Computed values

[HSE06 hybrid DFT] CaRuF5 (P21/c): computed direct band gap = 2.84 eV
[r2SCAN meta-GGA] Sc3Cu4Ga7 (C2/m): incompressibility = 106 GPa
[r2SCAN meta-GGA] Eu2YTaO7 (Cmcm): net magnetization = 1.09 μB/atom
[r2SCAN meta-GGA] SrLaAu2 (Amm2): density of electronic states at ε_F = 0.66 per eV per atom
[r2SCAN meta-GGA] Ba2Ca3Rh2 (C2/m): 11 component of the elastic stiffness tensor in Voigt notation = 28.7 GPa, 12 component of the elastic stiffness tensor in Voigt notation = 19.0 GPa, 13 component of the elastic stiffness tensor in Voigt notation = 13.5 GPa, 22 component of the elastic stiffness tensor in Voigt notation = 51.3 GPa, 23 component of the elastic stiffness tensor in Voigt notation = 19.2 GPa, 33 component of the elastic stiffness tensor in Voigt notation = 37.2 GPa
[r2SCAN+rVV10] Rb2Na2SI2 (I4/mmm): average Bader volume per Rb atom = 30.9 Å^3, average Bader volume per Na atom = 11.2 Å^3, average Bader volume per S atom = 43.1 Å^3, average Bader volume per I atom = 64.5 Å^3
[r2SCAN meta-GGA] CaPdAlSi2 (I-4m2): formation enthalpy = -0.66 eV/atom
[r2SCAN+rVV10] NaClO2·3H2O (P-1): shortest H–O distance = 0.97 Å, shortest Cl–O distance = 1.57 Å, shortest Na–O distance = 2.33 Å